Computed values

Formula & Space group & Case & Theory & Remark & Result \\
\hline
gaseous GaMeF2 & - & name: difluoro(methyl)gallium & PBE0-D3(BJ)//ωB97X-D3(BJ) & not checked against measurements & adiabatic ionization energy 10.98 eV; adiabatic electron affinity 0.85 eV; anion vertical detachment energy 1.98 eV \\
adsorbate-free Cu(111) & - & surface Cu atom (bonded to 9 Cu, and to F of the adsorbate; level with the adsorbate-free surface's top heavy atom; one of 6 alike) beside reacted SF6 (split into F3S (with no bond to the surface) and 3 × F (on Cu)), coverage 1.14 per nm² & PBEsol ΔSCF on r2SCAN+rVV10 geometries & its lab check passed, but had no case like this; other products may be lower & core-level Cu 2p3/2 binding energy (from the Fermi level, calibrated to one measured line) 932.41 eV; core-level Cu 2p3/2 binding-energy shift (relative to the substrate's own line) -0.40 eV \\
the gas-phase dissociation TiOBr → TiO + Br & - & - & ωB97M-V//ωB97X-D3(BJ) & not checked against measurements & bond dissociation energy at 0 K 4.01 eV \\
clean tungsten (110) surface & - & reaction MoCl5 → MoCl5* (between the inhibitors) at a full inhibitor layer of 1-hexene (bound by BuCHCH2 → C6H11* + ½ H2; 3.4 per nm²), 1.48 nm² cell & rev-vdW-DF2//r2SCAN+rVV10 & not checked against measurements; the inhibitors move aside, over an unknown barrier; the top may be a constrained point on the way into the layer & transition-state energy (relative to the separated reactants) -1.03 eV \\
transition state of the first step in aqueous-phase Sn-O cleavage of the SnO$_2$ model compound Sn(OH)$_3$-OSn(OH)$_3$ by F⁻ & - & 3 further explicit waters, etchant at 1 mol/L, a path on which the metal first binds the new group; at this point: Sn-F forms and 2 H transfers & B3LYP-D4/C-PCM & - & Sn-O distance (bond to the leaving group) 2.165 Å; magnitude of the imaginary frequency 68 cm-1; Sn-F distance (forming bond) 2.954 Å; angle between the forming bond and the bond to the leaving group 87 degrees \\
4H-carborundum & P6$_3$mc & pair made of the O interstitial and a vacant Si site, 4H polytype, charge +1, spin 1/2, on the hexagonal site of Si, about Cs symmetry, nucleus: Si with 4 C at 1.84 to 1.89 Å, 1.84 Å from the atom with the most spin, mean of 3 alike & r2SCAN on HSE06 geometries & a lower, rearranged state exists; the isotropic part lacks core polarization & isotropic ²⁹Si hyperfine coupling a 31.9 MHz; axial ²⁹Si hyperfine coupling b (A∥ = a + 2b) 0.64 MHz \\
cyclo[C(CH$_2$CH$_3$)(SiI$_3$)CHCHCHCH]* → cyclo[C(CH$_2$CH$_3$)(SiI$_2$)CHCHCHCH]* + I* on δ-Ni$_2$Si(100) with Ni termination, lattice axes ordered b < a < c & - & - & rev-vdW-DF2 & this method missed its lab check & activation barrier from the adsorbed reactant 0.31 eV; energy of the transition state relative to the gas-phase reactant -1.76 eV \\
an adlayer of AlF on Al/Ni-terminated NiAl(110) & - & 0.94 nm² cell & rev-vdW-DF2 & - & work function (1.1 per nm²) 5.30 eV; mean Bader charge per adsorbate (1.1 per nm²) 0.69 e; work function (8.5 per nm²) 4.44 eV; mean Bader charge per adsorbate (8.5 per nm²) 0.41 e; work function (9.6 per nm²) 4.44 eV; mean Bader charge per adsorbate (9.6 per nm²) 0.52 e \\
monoclinic hafnium(IV) oxide & P2$_1$/c & Ti on the Hf site, charge +1, spin 1/2, about C1 symmetry, nucleus: O with 1 Ti at 2.07 Å and 2 Hf at 2.23 to 2.27 Å, with the most spin & PBEsol on HSE06 geometries & - & isotropic ¹⁷O hyperfine coupling a -19.5 MHz; axial ¹⁷O hyperfine coupling b (A∥ = a + 2b) -72.0 MHz; quadrupole coupling eQVzz/h of ¹⁷O -6.92 MHz; net spin on the atom (in its Voronoi cell) 0.494 electrons \\
Ta(HCl)(NH$_2$)Cl$_3$* → Ta(NH$_2$)Cl$_3$* + HCl* on TaN(10-11) (ε phase, N-term.) & - & - & harmonic transition-state theory on r2SCAN+rVV10//rev-vdW-DF2 & the same calculation in rev-vdW-DF2 missed its lab check on barriers; freeing the products takes more than this barrier; no saddle, and the path may rise further; a reactant or product has no intact minimum & log10 of the forward rate constant in s⁻¹ (200 °C) 12.3; log10 of the forward rate constant in s⁻¹ (300 °C) 12.3; log10 of the forward rate constant in s⁻¹ (400 °C) 12.3 \\
CHC* → CH* + C* on Ni(111) & - & - & harmonic transition-state theory on optB88-vdW//rev-vdW-DF2 & the same calculation in rev-vdW-DF2 missed its lab check on barriers & log10 of the forward rate constant in s⁻¹ (200 °C) -0.7; log10 of the forward rate constant in s⁻¹ (300 °C) 1.6; log10 of the forward rate constant in s⁻¹ (400 °C) 3.3; log10 of the backward rate constant in s⁻¹ (300 °C, per site at unit coverages) 5.4 \\
CH$_3$CHCH on Ru/Si-terminated RuSi(110) (CsCl prototype) & - & - & optB88-vdW//rev-vdW-DF2 & the same calculation in rev-vdW-DF2 missed its lab check & formation energy (against CH4(g) and H2(g)) 2.41 eV \\
a free-standing (01-11) film of 6 cation layers cut from hexagonal (P-3m1) La2O3 & - & indexed on a 3.9 × 3.9 × 6.1 Å cell, 2×1 cell, with 5 H2O taken up on each face per 55 Å² cell & r2SCAN+rVV10 & not checked against measurements; sensitive to the arrangement of H & magnitude of the difference between its faces' vacuum levels 0.00 eV; change in ionisation energy from the bare film (from the bulk band edge, mean of both faces) 0.62 eV \\
free-standing (001) slab of polar orthorhombic (Pca21) ZrO$_2$ with 6 cation layers & - & polar axis c, with 2 × (F⁻ added on the positive face and O replaced by F on the negative face) per 27 Å² cell, faces named by its polarization as cut & r2SCAN+rVV10 & not checked against measurements; the film left that phase as it relaxed, and what it became depends on the search & mean cation Bader charge in cation layer 1 (counted from the polarization's positive face) 2.70 e; mean cation Bader charge in cation layer 2 (counted from the polarization's positive face) 2.67 e; mean cation Bader charge in cation layer 3 (counted from the polarization's positive face) 2.67 e; mean cation Bader charge in cation layer 4 (counted from the polarization's positive face) 2.67 e; mean cation Bader charge in cation layer 5 (counted from the polarization's positive face) 2.67 e; mean cation Bader charge in cation layer 6 (counted from the polarization's positive face) 2.70 e \\
doubly H-occupied O vacancy in amorphous indium gallium zinc oxide (In:Ga:Zn = 3:1:1) & - & mean over sites & HISS & a learned potential made the glass; not checked against measurements & lowest single-hop barrier (charge 0, H moves among the metals) 0.73 eV; lowest single-hop barrier (charge 0, from two H on metals to one H on metal and a hydroxyl) 1.60 eV \\
Al-substituting Cu at the [001] symmetric tilt Σ5 (310) grain boundary in CsCl-type RhAl & - & one solute atom per 0.84 nm² & DFT-r2SCAN & not checked against measurements & Rice-Wang change in the work of separation per solute atom (negative if embrittling) (solute at its most stable site on either fracture surface) 0.52 eV; change in the work of separation per area (solute at its most stable site on either fracture surface) 0.10 J/m²; free-surface segregation energy from a substitutional site in bulk RhAl (negative if bound) (solute at its most stable site on either fracture surface) 0.31 eV \\